Computed values

Compound	Symmetry	Case	Functional	Result
TlScCdF6	P312	using the CsScCdF6 cell parameters	hybrid DFT (HSE06)	mean distance to the nearest neighbour 2.170 Å; mean distance from the Tl site to its 6 nearest neighbours 3.033 Å
MgZr2Rh	P4mm	+1.5% uniaxial strain along [110], other dimensions held	DFT (r2SCAN)	mean distance to the nearest neighbour 2.848 Å; shortest distance from Zr to its first shell of neighbours 2.742 Å; longest distance from Zr to its first shell of neighbours 3.845 Å